{"formula": "AuCu3", "sg": "Pm-3m", "case": "(100) cleavage, Cu₃Au-type, interplanar spacing 1.87 Å at the cut, Cu layer exposed on one fracture surface, Cu/Au mixed layer on the other", "xc": "PBEsol on rescaled r2SCAN geometries", "remark": "not checked against measurements", "relaxed work of separation (both faces together, in the 1×1 cell) [J/m²]": 3.29, "rigid work of separation (both faces together, unrelaxed) [J/m²]": 3.33, "peak traction (in rigid separation, estimated at r2SCAN's peak opening) [GPa]": 23.1}
{"formula": "monoclinic HfO2", "sg": "P21/c", "case": "W on Hf's site next to interstitial H, net spin 2 μB at charge -1 and 1 μB at charge -2, in a metastable form at charge -1", "xc": "r2SCAN", "remark": "such energies were too low in their lab check", "vertical photoionization energy (electron release from charge -2) [eV]": 1.99}
{"formula": "the reaction MoO2(acac)2* → MoO2(acac)* + acac* on Mo(110) precovered with 24.0 B per nm²", "case": "1.75 nm² cell, acac: acetylacetonate", "xc": "harmonic transition-state theory on RPBE//rev-vdW-DF2", "remark": "a ligand has nearly left the adsorbed molecule; the search may have missed a lower arrangement of the layer; the saddle is mainly another motion than the bond's breaking; may be too fast, as any rise to the separated fragments isn't counted", "log10 of the forward rate constant in s⁻¹ (200 °C)": -1.8, "log10 of the forward rate constant in s⁻¹ (300 °C)": 0.9, "log10 of the forward rate constant in s⁻¹ (400 °C)": 2.8}
{"formula": "amorphous Ga-Zn-O with Ga:Zn = 5:1", "case": "Ga atom (with a share of the trapped electrons; neighbours O at 1.86, 1.88 and 1.90 Å; nearest metal Ga at 2.40 Å; 2.78 Å from the defect) at interstitial H (charge -1; as a hydroxyl; nearest metals Ga at 2.5 Å, Ga at 2.8 Å, Ga at 2.8 Å, Ga at 2.8 Å and Zn at 3.2 Å)", "xc": "r2SCAN", "remark": "a learned potential made the glass; metals trap two of the electrons", "gain of s electrons in the atom's sphere (relative to the same atom without the defect)": 0.09}